Computed values

At the PBE0-D3(BJ) on r2SCAN+rVV10 geometries level, the reaction Si-O + H2 → Si-H + H-O of one molecule with one Si-O bond in La2Si2O7 (amorphous) (at one 1.64 Å bond selected for low product energy, attacked Si coordinated by 4 O, leaving O by 1 Si and 2 La, its other bonds at 96° and 108° to the breaking bond) (remark: a learned potential made the glass; the highest of 3 saddles; a higher saddle may lie on the way) shows a computed electronic gap of the cell at k = 0 in the transition state (TS) of 6.28 eV.

According to HSE06 ΔSCF on r2SCAN geometries, a hydroxyl's O at interstitial H (charge +1) in a-Ga-Zn-O (cation ratio Ga:Zn = 5:1) (remark: a learned potential made the glass; some sites include a lasting rearrangement of the glass) has a 1-sigma scatter of the oxygen 1s core-electron binding energy shift (ΔCEBE) across 33 sites of 0.44 eV.

At the RPBE//r2SCAN+rVV10 level, the reaction Ti(NMe2)4 → Ti(NMe2)3* + NMe2* (dissociative adsorption) on pristine GaAs(110) surface (1.35 nm² surface cell) (remark: not checked against measurements) shows an E_ads of the unreacted molecule (negative = bound) of 1.26 eV and a reaction energy with the separated reactants as the zero of energy, to the product of 1.30 eV.

At the HISS level, a B_{C}-V_{Si} pair in 4H-SiC (hk configuration, C(h) and Si(k) sites, total magnetic moment 1 μ_B for q = -2 and 0 μ_B for q = -3) (remark: the same atoms are lower as another defect; this method missed its lab check) shows a (-2/-3) defect level above the top of the valence band of 3.00 eV and a (-2/-3) defect level below the bottom of the conduction band of 0.68 eV.

According to ωB97X-D3(BJ), the transition state of the gas-phase reaction Ru(C2H5)Cp(CO)2 + cyclo[OSiH2OSiH2OSiH2OSiH2] → Ru(OSiH2OSiH2OSiH2OSiH2CH2CH3)Cp(CO)2 (singlet path; second reactant: a molecular model of a siloxane ring of four Si; surface modeled: silica) has a Mayer bond order of the scissile ruthenium–carbon bond of 0.12 and a Mayer bond order (MBO) of the Ru–O bond being formed of 0.14.

At the r2SCAN+rVV10 level, the reaction Si-H + HBr → Si-Br + H2 of one molecule with one Si-H bond in hydrogenated amorphous silicon carbonitride (SiCN:H) with 21% H (modelled as Si46N32C26H28) (at one 1.49 Å bond picked for a low transition state, with the attacked Si bonded to 1 H and 3 C, and the leaving H to 1 Si, in the product) (remark: the glass is a bond-switching model) shows a d(Si–Br) between the attacked atom and the Br from the molecule of 2.30 angstrom.

At the LDA level, lutetium-doped Hf0.5Zr0.5O2 in the polar Pca2_1 phase, Lu on 6.25% of cation sites with compensating V_O on 1.56% of O sites ((111) film, 0% biaxial strain, Hf15Zr15Lu2O63 SQS cell, homogeneous polarization switching via Pbcm with O crossing the cation planes) (remark: the same calculation in r2SCAN+rVV10 missed its lab check; real films switch at far lower fields) shows an Ec,int from the path's maximum slope, forward direction of 19.0 MV/cm and an intrinsic Ec from the steepest slope of the path (backward) of 17.9 MV/cm.

According to r2SCAN+rVV10, the reaction Si-Si + CH3OH → Si-OCH3 + H-Si of one molecule with one Si-Si bond in amorphous hydrogenated silicon carbide (a-SiC:H) containing 42 at.% hydrogen (Si40C44H60 model) (at the first-order saddle point, one 2.38 Å Si–Si bond taken as typical, attacked Si bonded to 3 C and 1 Si, leaving Si to 3 C and 1 Si angled at 97°, 109°, 115° from the bond) (remark: the glass is a bond-switching model; other bonds change too) has an imaginary frequency ν‡ with the rest of the glass network frozen of 428 cm⁻¹, a separation between the attacked Si and the departing Si of 2.50 angstrom, a d(Si–O) between the attacked atom and the O from the molecule of 1.82 angstrom, a d(O_molecule–H_transferred) of 1.85 angstrom and a Si···H distance (leaving atom to transferred atom) of 2.31 angstrom.

According to RPBE//rev-vdW-DF2, the reaction Sc(Me-amd)Cp2* → Sc(Me-amd)(Cp)* + (Cp)* on Al/Sc-terminated Al3Sc(111) precovered with 6.9 CH3 per nm² (2.03 nm² cell, Me-amd: N,N'-dimethylacetamidinate) (remark: only an estimate, as no saddle converged; the reactant is unbound in this method, so this means little) has a forward activation barrier from the adsorbed reactant of 3.11 eV.

According to HSE06 ΔSCF, a Si atom (bonded to 4 O at 1.60 to 1.74 Å; 2.9 Å from the defect's centre; 0.3 Å into the amorphous SiO2 from the interface) at an O vacancy (charge 0; 1.3 Å into the amorphous SiO2 from the interface) in a stack of non-crystalline SiO2 on the (-201) plane of beta-phase Ga2O3 (remark: atoms' shifts narrowly missed their lab check; one small model of the interface; the frozen core made Si's shifts 12% too large in test molecules) has a Si 2p BE shift (reference: mean peak position inside the amorphous SiO2, defect absent) of 0.33 eV.

At the r2SCAN level, an O atom (bonded to 1 In and 3 Zn; 3.19 Å from the defect) at an O vacancy holding one H (charge -1; as H on metal; the missing O was bonded to 2 In and 2 Zn; nearest metals Zn at 1.9 Å, In at 2.1 Å, In at 2.3 Å, Zn at 2.7 Å and Zn at 3.2 Å) in a-In-Zn-O (cation ratio In:Zn = 1:2) (remark: not checked against measurements; a learned potential made the glass; it may ionize in a larger cell; metals trap two of the electrons, and in HSE06 such forms are almost never as stable as charge +1; without the cell's charged background, about 0.2 eV higher per unit of positive charge; with the core hole its sign may differ) shows an initial-state O 1s binding energy relative to the average for oxygen in the defect-free film of 0.09 eV and an initial-state contribution to the O 1s binding energy shift, referenced to the same atom with no defect present of 0.17 eV.

At the DD-PBE0 on r2SCAN geometries level, an added Co atom in a-Nb2O5 (cell average, taking the minimum-energy configuration from each cell) (remark: not checked against measurements; a learned potential made the glass) shows a (+3/+2) defect level above the top of the valence band of 1.78 eV.